{"formula": "cubic yttrium oxide", "case": "F_O, charge 0, spin 1/2, about C1 symmetry, nucleus: Y with 6 O at 2.24 to 2.37 Å, 3.72 Å from the atom with the most spin", "xc": "r2SCAN on HSE06 geometries", "remark": "hardly checked against measurements for such a metal; this charge is never the stable one; the orbital term is left out, and may be large; the isotropic part lacks core polarization", "isotropic part of the ⁸⁹Y hyperfine tensor [MHz]": -18.4, "anisotropic ⁸⁹Y hyperfine parameter b (A∥ = a + 2b) [MHz]": -2.85}